1. lithium arsenate (I-42m): HSE06 computed band gap 6.51 eV
2. Al2SnSe (I-42d), ε_biax = +1% in the (110) plane: M08-SO computed band gap 3.22 eV